Simulation summary

compound & space group & theory & atomic volume [Å³ per atom] \\
\hline
RbMgRu₂O₈ & P3̄ & r2SCAN & 17 \\
Sc₈IrZn₂ & C2/m & r2SCAN & 21 \\
NaNbB₄ & P6/mmm & r2SCAN & 10 \\
C₉H₇FN₂O & P2₁2₁2₁ & r2SCAN+rVV10 & 9 \\
Ni₅SbTe₂ & I4/mmm & r2SCAN+rVV10 & 17 \\
RbKGeSeS₂ & C2/m & r2SCAN+rVV10 & 30 \\
Ca₃C₃Se & P3m1 & r2SCAN & 21 \\
La₂CuSn₂ & C2/m & r2SCAN & 27 \\
ordered BaSe₀.₅S₀.₅ & I4₁/amd & r2SCAN+rVV10 & 34 \\
Fe2RhPt & Cmmm & r2SCAN & 14 \\
Pa3UO8 & R-3m & r2SCAN & 14 \\
YNi₂Ge₂ & I4/mmm & r2SCAN & 16 \\